trigonal GaIn2S2Se2 [P3m1], under 2 GPa
functional: DFT (LDA)
volume: 23.6 Å³/atom

rhombohedral BiIn3O6 [R3]
functional: MACE-MPA-0 (machine-learned potential)
volume: 14.1 Å³/atom

Ag2BrI [R3m]
functional: DFT (PBE)
volume: 34.0 Å³/atom

monoclinic N7Ti4V3 [C2/m]
functional: DFT (r2SCAN)
volume: 9.2 Å³/atom